- PuO2(SeO3) (No. 11): r2SCAN+rVV10 dNN(Se–O) 1.71 angstrom, dNN(Pu–O) 1.74 angstrom
- Cs2TlYBr6 (P21/c): HSE06 calculated minimum direct band gap 4.64 eV, calculated band-gap energy (incl. SOC) 4.23 eV, calculated minimum vertical band gap in the presence of SOC 4.30 eV
- Mg2AlSi2 (No. 127): r2SCAN E_f 0.00 eV/atom
- Mn6Ga2N (No. 123): r2SCAN second-order elastic constant C11 171 GPa, second-order elastic constant C12 46.5 GPa, second-order elastic constant C13 53.4 GPa, second-order elastic constant C33 139 GPa, second-order elastic constant C44 63.5 GPa, second-order elastic constant C66 64.5 GPa